Calculated properties

* tetragonal VRuIr₂ (space group #123): DFT (r2SCAN) reflectivity at 450 nm 71 %, reflectivity at 550 nm 67 %, reflectivity at 633 nm 65 %, reflectivity at 650 nm 65 %
* monoclinic InRhI₆ (space group #5): r2SCAN+rVV10 effective electron mass at 6° to the [101] direction 0.81 m_e, electron effective mass me* along the b direction 1.4 m_e, effective electron mass at 6° to the [10−1] direction 4.8 m_e